First-principles data

Bi2O2(C4O4) (C2/m) by HSE06 => computed band gap 3.4 eV
CoSc9Ga2Ta3Nb9O48 (P2) by r2SCAN => formation energy -3.1 eV/atom